First-principles data

Formula	Symmetry	System	Functional	Remark	Result
zinc-blende AlAs	F-43m	C on Al's site, charge +1	DFT (PBEsol)	-	direction-independent on-site spring constant k of carbon 11.1 eV/Å²
alpha-Al₂O₃	R3̄c	C dopant on an O site (C(O)), q = +4, C displaced from the lattice site on relaxation, similar to a vacancy–interstitial complex	DFT (r2SCAN)	-	minimum principal value of the onsite force-constant tensor Φii of the carbon atom 11.1 eV/Å²; middle eigenvalue of the on-site force-constant matrix of C 41.3 eV/Å²; largest eigenvalue of the on-site force-constant matrix of C 42.7 eV/Å²
β-Ga2O3	C2/m	C on O's site, threefold (two tetrahedral Ga neighbors) O site, charge +4, C relaxed off the site, like an interstitial beside a vacancy	DFT (PBEsol)	rough, as an atom is too loosely held to be harmonic	minimum principal value of the onsite force-constant tensor Φii of the carbon atom 10.3 eV/Å²; middle eigenvalue of the on-site force-constant matrix of C 39.3 eV/Å²; largest eigenvalue of the on-site force-constant matrix of C 61.9 eV/Å²
zinc-blende GaAs	F4̄3m	C dopant on an As site (C(As)), defect charge of -1	DFT (r2SCAN)	-	direction-independent on-site spring constant k of carbon 14.4 eV/Å²